Co3Ir (space group Pmmn)
functional: r2SCAN
absorptive part ε2 of the interband dielectric function averaged from 800 to 2500 nm: 38

Mg3AuAl3Ge2 (space group P-62m, hexagonal)
functional: r2SCAN
absorptive part ε2 of the interband dielectric function averaged from 800 to 2500 nm: 15

BiSn4Te5 (space group I4/m, tetragonal)
functional: r²SCAN+rVV10
absorptive part ε2 of the interband dielectric function averaged from 800 to 2500 nm: 47

Mo2SbSe2 (space group P21/m)
functional: r2SCAN
absorptive part ε2 of the interband dielectric function averaged from 800 to 2500 nm: 11

Ca3AuN (space group Pnma)
functional: r2SCAN
absorptive part ε2 of the interband dielectric function averaged from 800 to 2500 nm: 15

Ti3TaGa2C2 (space group P3m1, trigonal)
functional: r2SCAN
absorptive part ε2 of the interband dielectric function averaged from 800 to 2500 nm: 28

Ir2CuAl8 (space group Immm, orthorhombic)
functional: r2SCAN
absorptive part ε2 of the interband dielectric function averaged from 800 to 2500 nm: 35

BiGeTe3 (space group P21/m, monoclinic)
functional: r²SCAN+rVV10
absorptive part ε2 of the interband dielectric function averaged from 800 to 2500 nm: 17